First-principles data

| compound | symmetry | system | theory | remark | result |
|---|---|---|---|---|---|
| HfNF | P21/m | - | DFT (r2SCAN) | - | driving force (−ΔE) for reaction with solid copper 0.00 eV per Cu atom; weight gain in the first step of copper uptake 0.0 % |
| Ba2Ta2O7/4H-SiC | - | - | r2SCAN with hybrid band edges | a learned potential made the glass; this method failed a lab check: barrier for electrons | CBO (insulator relative to the semiconductor) 0.400 eV |
| α-Al (111) on top of vacancy-ordered double perovskite Cs2ZrCl6 (110), coincidence cell 2 | - | - | r2SCAN+rVV10 | this method failed a lab check: work of separation | work per unit area to separate the interface into two free surfaces 0.168 J/m2 |
| TeO3 | Cmcm | carriers: electrons | hybrid DFT (HSE06) | - | minimum vertical separation between the two lowest conduction bands near the CBM (HSE06, up to 5 eV) 2.16 eV |
| bct In (101) on top of tetragonal LaOF (001) | - | - | r2SCAN+rVV10 | this method failed a lab check: work of separation | work per unit area to separate the interface into two free surfaces 0.476 J/m2 |
| tetragonal MoO2 (100) on top of trigonal MgI2 (0001), coincidence cell 2 | - | - | r2SCAN+rVV10 | - | shortest nearest-neighbour distance across the interface 3.27 Å; interface dipole (ID) 0.676 eV |
| L12 FeNi3 | Pm-3m | - | DFT (r2SCAN) | - | B0 211 GPa |
| cubic BaO (100) on top of PbFCl-type LaSF (001), coincidence cell 2 | - | - | r2SCAN+rVV10 | - | work per unit area to separate the interface into two free surfaces 0.348 J/m2; shortest nearest-neighbour distance across the interface 3.37 Å; interface dipole (ID) -1.18 eV |